DFT-r2SCAN predicts that Sc5Ru4Ir (#123) has a Vzz(Ir) of -1.96 ×10²¹ V/m², a ηQ(Ir) of 0.00, an unsigned quadrupole coupling constant (QCC) of Ir of 38.7 MHz and a highest-frequency Ir NQR line of 19.3 MHz. r²SCAN with HSE06 band edges predicts that Cl on O's site in AuOF (R-3) (in equilibrium with the phases into which the crystal would decompose) (remark: further charges may be stable) has a formation energy in the +1 charge state with the Fermi level at the valence band maximum of 0.15 eV. r²SCAN+rVV10 gives Ir-193 Moessbauer spectrometry of IrBr2Cl (#12) a Mössbauer quadrupole splitting of iridium of 0.52 mm/s, a Vzz(Ir) of 3.35 ×10²¹ V/m² and a ηQ(Ir) of 0.19. r²SCAN + SOC predicts that ZrFeSi (#129) has a magnetic anisotropy energy density of -0.73 MJ/m³ and a magnetic anisotropy energy (MAE) of -0.21 meV per magnetic atom.